Simulation summary

hexagonal KY2CCl2 (space group P6_3/mmc, hexagonal), start: r²SCAN | G0W0 from r2SCAN | hot-electron lifetime at 2 eV (G0W0) 3.4 fs | electron λ_inel (2 eV, G₀W₀) 1.0 nm | hot-hole lifetime at 2 eV (G0W0) 6.7 fs | hole λ_inel (2 eV, G₀W₀) 0.8 nm | electron λ_inel (5 eV, G₀W₀) 0.4 nm
tetragonal Cu4Be3Zn (space group P4/mmm, tetragonal) | G0W0 from r2SCAN | hot-electron lifetime at 2 eV (G0W0) 13.5 fs | electron λ_inel (2 eV, G₀W₀) 16.6 nm | electron λ_inel (5 eV, G₀W₀) 3.2 nm | hot-hole lifetime at 2 eV (G0W0) 11.7 fs | hole λ_inel (2 eV, G₀W₀) 6.5 nm
Cu3In (space group Pmmn) | G0W0 from r2SCAN | hot-electron lifetime at 2 eV (G0W0) 14.6 fs | electron λ_inel (2 eV, G₀W₀) 17.0 nm | electron λ_inel (5 eV, G₀W₀) 4.5 nm | hot-hole lifetime at 2 eV (G0W0) 20.4 fs | hole λ_inel (2 eV, G₀W₀) 5.1 nm
orthorhombic AcTe3 (space group Cmcm, orthorhombic), start: r²SCAN | G0W0 from r2SCAN | hot-electron lifetime at 2 eV (G0W0) 7.5 fs | electron λ_inel (2 eV, G₀W₀) 7.3 nm | electron λ_inel (5 eV, G₀W₀) 4.5 nm
tetragonal Sn2SbAs3 (space group I4/mmm, tetragonal) | G0W0 from r2SCAN | hot-electron lifetime at 2 eV (G0W0) 13.0 fs | electron λ_inel (2 eV, G₀W₀) 16.6 nm | electron λ_inel (5 eV, G₀W₀) 2.8 nm | hot-hole lifetime at 2 eV (G0W0) 9.3 fs | hole λ_inel (2 eV, G₀W₀) 10.2 nm
trigonal SnSb2 (space group P-3m1, trigonal) | G0W0 from r2SCAN | hot-electron lifetime at 2 eV (G0W0) 8.7 fs | electron λ_inel (2 eV, G₀W₀) 12.1 nm | electron λ_inel (5 eV, G₀W₀) 3.5 nm | hot-hole lifetime at 2 eV (G0W0) 8.8 fs | hole λ_inel (2 eV, G₀W₀) 9.0 nm
tetragonal Y2MgAu6 (space group I4/mmm, tetragonal), start: r²SCAN | G0W0 from r2SCAN | hot-electron lifetime at 2 eV (G0W0) 10.6 fs | electron λ_inel (2 eV, G₀W₀) 4.8 nm | hot-hole lifetime at 2 eV (G0W0) 11.1 fs | hole λ_inel (2 eV, G₀W₀) 6.5 nm | electron λ_inel (5 eV, G₀W₀) 1.0 nm
hexagonal Hf3Sn (space group P6_3/mmc, hexagonal), start: r²SCAN | G0W0 from r2SCAN | hot-electron lifetime at 2 eV (G0W0) 4.1 fs | electron λ_inel (2 eV, G₀W₀) 1.7 nm | hot-hole lifetime at 2 eV (G0W0) 3.6 fs | hole λ_inel (2 eV, G₀W₀) 1.2 nm | electron λ_inel (5 eV, G₀W₀) 0.4 nm
tetragonal HgCdGa (space group I4mm, tetragonal) | G0W0 from r2SCAN | hot-electron lifetime at 2 eV (G0W0) 11.8 fs | electron λ_inel (2 eV, G₀W₀) 17.8 nm | electron λ_inel (5 eV, G₀W₀) 3.6 nm | hot-hole lifetime at 2 eV (G0W0) 9.7 fs | hole λ_inel (2 eV, G₀W₀) 12.2 nm
cubic ScPo (space group Fm-3m, cubic), start: r²SCAN | G0W0 from r2SCAN | hot-electron lifetime at 2 eV (G0W0) 1.0 fs | electron λ_inel (2 eV, G₀W₀) 0.5 nm | electron λ_inel (5 eV, G₀W₀) 0.8 nm
rhombohedral SiP4 (space group R-3m, rhombohedral) | G0W0 from r2SCAN | hot-electron lifetime at 2 eV (G0W0) 15.5 fs | electron λ_inel (2 eV, G₀W₀) 14.1 nm | electron λ_inel (5 eV, G₀W₀) 3.7 nm | hot-hole lifetime at 2 eV (G0W0) 10.4 fs | hole λ_inel (2 eV, G₀W₀) 11.3 nm
orthorhombic Y4Te3I (space group Cmmm, orthorhombic), start: r²SCAN | G0W0 from r2SCAN | hot-electron lifetime at 2 eV (G0W0) 3.0 fs | electron λ_inel (2 eV, G₀W₀) 0.9 nm | hot-hole lifetime at 2 eV (G0W0) 1.8 fs | hole λ_inel (2 eV, G₀W₀) 1.0 nm | electron λ_inel (5 eV, G₀W₀) 0.4 nm
hexagonal SrAg4Au (space group P-6m2, hexagonal), start: r²SCAN | G0W0 from r2SCAN | hot-electron lifetime at 2 eV (G0W0) 5.9 fs | electron λ_inel (2 eV, G₀W₀) 4.3 nm | hot-hole lifetime at 2 eV (G0W0) 8.7 fs | hole λ_inel (2 eV, G₀W₀) 6.9 nm | electron λ_inel (5 eV, G₀W₀) 1.1 nm
rock salt ScS | G0W0 from r2SCAN | hot-electron lifetime at 2 eV (G0W0) 2.3 fs | electron λ_inel (2 eV, G₀W₀) 0.7 nm | electron λ_inel (5 eV, G₀W₀) 0.4 nm | hot-hole lifetime at 2 eV (G0W0) 2.7 fs | hole λ_inel (2 eV, G₀W₀) 1.5 nm
cubic In3SnN4 (space group P-43m, cubic) | G0W0 from r2SCAN | hot-electron lifetime at 2 eV (G0W0) 2.9 fs | electron λ_inel (2 eV, G₀W₀) 1.9 nm | electron λ_inel (5 eV, G₀W₀) 0.8 nm | hot-hole lifetime at 2 eV (G0W0) 1.9 fs | hole λ_inel (2 eV, G₀W₀) 1.4 nm
MgTaN2 (space group P63/mmc) | G0W0 from r2SCAN | hot-electron lifetime at 2 eV (G0W0) 1.0 fs | electron λ_inel (2 eV, G₀W₀) 0.5 nm | electron λ_inel (5 eV, G₀W₀) 0.6 nm | hot-hole lifetime at 2 eV (G0W0) 5.8 fs | hole λ_inel (2 eV, G₀W₀) 1.5 nm
tetragonal NbRu, start: r²SCAN | G0W0 from r2SCAN | hot-electron lifetime at 2 eV (G0W0) 3.3 fs | electron λ_inel (2 eV, G₀W₀) 2.1 nm | hot-hole lifetime at 2 eV (G0W0) 10.7 fs | hole λ_inel (2 eV, G₀W₀) 5.7 nm | electron λ_inel (5 eV, G₀W₀) 1.1 nm
hexagonal Pt2Si (space group P6_3/mmc, hexagonal) | G0W0 from r2SCAN | hot-electron lifetime at 2 eV (G0W0) 9.8 fs | electron λ_inel (2 eV, G₀W₀) 9.0 nm | electron λ_inel (5 eV, G₀W₀) 2.1 nm | hot-hole lifetime at 2 eV (G0W0) 11.2 fs | hole λ_inel (2 eV, G₀W₀) 3.2 nm
ReB2-type WB2 (space group P63/mmc) | G0W0 from r2SCAN | hot-electron lifetime at 2 eV (G0W0) 13.5 fs | electron λ_inel (2 eV, G₀W₀) 10.9 nm | electron λ_inel (5 eV, G₀W₀) 1.9 nm | hot-hole lifetime at 2 eV (G0W0) 11.8 fs | hole λ_inel (2 eV, G₀W₀) 5.6 nm
trigonal Ni2Ga2Al (space group P-3m1, trigonal) | G0W0 from r2SCAN | hot-electron lifetime at 2 eV (G0W0) 13.6 fs | electron λ_inel (2 eV, G₀W₀) 10.0 nm | electron λ_inel (5 eV, G₀W₀) 3.5 nm | hot-hole lifetime at 2 eV (G0W0) 9.0 fs | hole λ_inel (2 eV, G₀W₀) 1.2 nm
Lu3Se2S2 (space group Cmmm), start: r²SCAN | G0W0 from r2SCAN | hot-electron lifetime at 2 eV (G0W0) 4.8 fs | electron λ_inel (2 eV, G₀W₀) 2.7 nm | electron λ_inel (5 eV, G₀W₀) 0.8 nm
Ti5Pt3 (space group P63/mcm), start: r²SCAN | G0W0 from r2SCAN | hot-electron lifetime at 2 eV (G0W0) 2.9 fs | electron λ_inel (2 eV, G₀W₀) 0.5 nm | hot-hole lifetime at 2 eV (G0W0) 3.2 fs | hole λ_inel (2 eV, G₀W₀) 1.1 nm | electron λ_inel (5 eV, G₀W₀) 0.4 nm
PdIn (space group P63/mmc) | G0W0 from r2SCAN | hot-electron lifetime at 2 eV (G0W0) 8.3 fs | electron λ_inel (2 eV, G₀W₀) 11.5 nm | electron λ_inel (5 eV, G₀W₀) 2.7 nm | hot-hole lifetime at 2 eV (G0W0) 20.5 fs | hole λ_inel (2 eV, G₀W₀) 6.3 nm
MgTaC2 (space group R-3m) | G0W0 from r2SCAN | hot-electron lifetime at 2 eV (G0W0) 11.5 fs | electron λ_inel (2 eV, G₀W₀) 6.6 nm | electron λ_inel (5 eV, G₀W₀) 1.4 nm | hot-hole lifetime at 2 eV (G0W0) 2.8 fs | hole λ_inel (2 eV, G₀W₀) 1.2 nm
trigonal Pt2Ga2Al (space group P-3m1, trigonal) | G0W0 from r2SCAN | hot-electron lifetime at 2 eV (G0W0) 18.9 fs | electron λ_inel (2 eV, G₀W₀) 12.5 nm | electron λ_inel (5 eV, G₀W₀) 3.2 nm | hot-hole lifetime at 2 eV (G0W0) 12.0 fs | hole λ_inel (2 eV, G₀W₀) 7.1 nm
tetragonal In2BiSe (space group I4_1/amd, tetragonal) | G0W0 from r2SCAN | hot-electron lifetime at 2 eV (G0W0) 10.5 fs | electron λ_inel (2 eV, G₀W₀) 6.4 nm | electron λ_inel (5 eV, G₀W₀) 2.3 nm | hot-hole lifetime at 2 eV (G0W0) 7.5 fs | hole λ_inel (2 eV, G₀W₀) 3.9 nm
antifluorite Be2Si | G0W0 from r2SCAN | hot-electron lifetime at 2 eV (G0W0) 8.4 fs | electron λ_inel (2 eV, G₀W₀) 8.5 nm | electron λ_inel (5 eV, G₀W₀) 3.4 nm | hot-hole lifetime at 2 eV (G0W0) 12.0 fs | hole λ_inel (2 eV, G₀W₀) 12.2 nm
rhombohedral Sn3As2 (space group R-3m, rhombohedral) | G0W0 from r2SCAN | hot-electron lifetime at 2 eV (G0W0) 11.2 fs | electron λ_inel (2 eV, G₀W₀) 16.8 nm | electron λ_inel (5 eV, G₀W₀) 2.8 nm | hot-hole lifetime at 2 eV (G0W0) 11.8 fs | hole λ_inel (2 eV, G₀W₀) 10.0 nm